Calculated properties

compound & system & theory & remark & core-level Si 2p3/2 binding energy (from the vacuum level of the adsorbate-free surface, calibrated to one measured line) [eV] & core-level Si 2p3/2 binding-energy shift (relative to the substrate's own line) [eV] \\
\hline
hydrogen-terminated silicon (110) with one hydrogen atom on each outermost silicon atom & surface Si atom (bonded to 3 Si, and to Hf of the adsorbate; 0.1 Å above the adsorbate-free surface's top heavy atom) beside the adsorbed product of the step Si-H* + HfCl4 → Si-HfCl3* + HCl, θ = 0.80 nm⁻² & PBEsol ΔSCF on r2SCAN+rVV10 geometries & its lab check passed, but had no case like this; the product may have lower forms & 103.86 & -0.17 \\